Computed values

At the r2SCAN level, the (110) face of Cu4Al (space group P213) shows a surface energy σ of 1.69 J m⁻². At the r2SCAN level, the (112) face of BaIrGa6 (space group P4/mmm) shows a work function φ of 3.91 eV. At the r²SCAN with HSE06 band edges level, a Sn contact on Ge(111) shows a Schottky barrier height for electrons of 0.726 eV and a Schottky barrier height for holes of -0.0735 eV. At the r²SCAN+rVV10 with HSE06 band edges level, a face-centered cubic Al(110)/tetragonal ZnGeAs2(110) stack (remark: this method failed a lab check: a barrier's change between two metals on one substrate) shows a Schottky barrier height for electrons of 0.613 eV and a Schottky barrier height for holes of 0.408 eV. According to r²SCAN+rVV10 with HSE06 band edges, ReO3-type ScF3(110) grown on SiO2(100) (P41212) has a band offset VBM(ScF3) − VBM(SiO2) of -1.72 eV and a band offset CBM(ScF3) − CBM(SiO2) of -0.484 eV. At the r2SCAN level, the (01-15) face of TiNb2C2 (space group R-3m) shows a work function φ of 4.27 eV. At the r²SCAN+rVV10 with HSE06 band edges level, P63/mmc Ta2GaC(0001) on R-3m CaCN2(01-12) (remark: this method failed a lab check: a barrier's change between two metals on one substrate) shows a Schottky barrier height for electrons of 1.88 eV and a Schottky barrier height for holes of 2.97 eV. According to r²SCAN+rVV10, Fm-3m ThGe(100) on P42/mnm TiO2(100) has a minimum atom–atom distance between film and substrate of 2.29 Å and a dipole potential step across the interface of -1.62 eV.